| Compound | Space group | Theory | Volume [Å³ per atom] |
|---|---|---|---|
| IrSe<sub>5</sub>Tb<sub>6</sub> | C2/m, monoclinic | r2SCAN | 24.8 |